Computed values

gas-phase reaction AsH2(nPr) → AsH + C3H8 | ωB97M-V//PBE0-D3(BJ) (remark: not checked against measurements; the products need a change of spin) | single-step barrier height in enthalpy at 298 K: 199.3 kJ mol⁻¹ | one-step activation free energy at 298 K and 1 bar: 198 kJ mol⁻¹ | one-step activation free energy at 500 K and 1 bar: 198 kJ mol⁻¹ | one-step activation free energy at 700 K and 1 bar: 198 kJ mol⁻¹
HfZrO4 (space group Pc), Ge migration by the interstitial mechanism, an ordered alloy, path: the lowest for long-range travel along one line, charge 0 | DFT (PBEsol) (remark: a rival form or path lies close; not checked against measurements) | migration volume ΔVm = ∂Em/∂P: 2.6 Å^3 | rate of change of the diffusion barrier with equibiaxial tensile strain in the (001) plane: -14 meV/% | strain derivative of the migration barrier for uniaxial stress along [100] (tensile strain positive): 78 meV/%
CCHCHCHO* + O* -> CCHCCHO* + OH* on Mo (321) | harmonic transition-state theory on optB88-vdW//rev-vdW-DF2 (remark: the same calculation in rev-vdW-DF2 missed its lab check on barriers) | log10 of the forward rate constant in site⁻¹ s⁻¹ at 200 °C and unit coverages: -4.1 | log10 of the forward rate constant in site⁻¹ s⁻¹ at 300 °C and unit coverages: -1.1 | log10 of the forward rate constant in site⁻¹ s⁻¹ at 400 °C and unit coverages: 1.0 | common logarithm of the rate constant of the back reaction in s⁻¹ per site, at 300 °C and unit coverages: 1.1
bare TiN(100), reaction Hf(NEtMe)4 → C12H31HfN4* + H* (by C-H scission, with the H going to the surface's N; Hf(NEtMe)4 = tetrakis(ethylmethylamido)hafnium), 1.16 nm² cell, gas at 10 Pa | transition-state theory on r2SCAN+rVV10 (remark: this method missed its lab check on sticking probabilities; crowded by its periodic images; the product can fall back, so it assumes a further step that takes 1 s; with estimated vibrations) | log10 of the site-normalized net reaction rate in s⁻¹ at 150 °C, with competing channels neglected: -12.7 | log10 of the site-normalized net reaction rate in s⁻¹ at 250 °C, with competing channels neglected: -10.5 | log10 of the site-normalized net reaction rate in s⁻¹ at 350 °C, with competing channels neglected: -8.9 | log10 of the site-normalized net reaction rate in s⁻¹ at 450 °C, with competing channels neglected: -9.1
isolated neutral Al–Tl atom pair, lowest state found, classical two-body scattering using the repulsive portion of V(R), COM collision energy | scalar-relativistic CCSD(T) (remark: not checked against measurements) | elastic momentum-transfer cross section Qm at 100 eV: 4.16 Å² | elastic momentum-transfer cross section Qm at 300 eV: 2.56 Å²
trigonal LiNbO3, Ce at the Li position | hybrid DFT (HSE06) (remark: less sure for a partly filled d or f shell; the carriers may be the host's own; a charge may not be stable; the host's gap is unsure; not checked against measurements) | (+4/+3) charge transition level above the VBM: 0.59 eV | (+4/+3) charge transition level below the CBM: 4.64 eV
B6 C3 Nb7 (space group Cmmm, No. 65), after r2SCAN structural relaxation, unit cell with a < c < b | r2SCAN + Boltzmann transport with a constant relaxation time (remark: this method missed its lab check on Hall coefficients for a constant mean free path; so anisotropic that a polycrystal's value can lie far from the mean) | ordinary Hall coefficient R0 at 295 K in a weak field parallel to a (negative for electron-like carriers): -9.56 ×10⁻¹⁰ m³/C | weak-field ordinary Hall coefficient at 295 K with the magnetic field along the b axis: -9.07 ×10⁻¹⁰ m³/C | low-field ordinary Hall coefficient RH at 295 K for B ∥ c: -5.57 ×10⁻¹⁰ m³/C | 295 K ordinary Hall coeff. (low field, avg. over directions, − for electrons, + for holes): -8.07 ×10⁻¹⁰ m³/C
a-InGaZnO (In:Ga:Zn = 4:1:1), H atom (neighbours Zn at 1.66 Å (which has 3 O), In at 2.07 Å (5 O); nearest O at 2.55 and 2.58 Å) at interstitial H (charge -1; as H on metal; nearest metals Zn at 1.7 Å, In at 2.1 Å, Ga at 2.2 Å, In at 3.2 Å and In at 3.7 Å) | LAK on r2SCAN geometries (remark: such values missed their lab check, which had only other elements; a learned potential made the glass; usually not the lowest form at this charge; includes a lasting rearrangement of the glass) | ²H quadrupole coupling C_Q (eQV_zz/h): 0.054 MHz | asymmetry parameter η of the electric field gradient tensor: 0.52
clean strained Si(001)-(2×1), ε∥ = +1.5%, reaction Bi (adatom) + Si (top layer) → Bi (top layer) + Si (adatom) (incorporation of an adatom), 2.44 nm² surface cell | r2SCAN+rVV10 (remark: includes a change in the dimers' buckling and spins; includes a rearrangement of the surface) | d_avg(Bi–host) for the bonds of top-layer Bi: 2.73 Å
single molybdenum adatom on W(110) whose surface layer is a quarter Ag | RPBE (remark: the same calculation in r2SCAN+rVV10 missed its lab check on metal adatoms; the added element's arrangement is assumed) | adsorption energy relative to the free atom (negative = bound): -5.066 eV
e + NbFCl4 → F + NbCl4+ + 2e (dissociative ionization, gas phase) | r2SCAN-D4//ωB97X-D3(BJ) (remark: not checked against measurements) | thermodynamic threshold energy at 0 K: 12.35 eV
CH3C(CH3)O* → CH3CCH3* + O* on the Al-terminated Al3Ti(110) surface | rev-vdW-DF2 (remark: not checked against measurements) | reaction energy for separately adsorbed reactants and products: -1.17 eV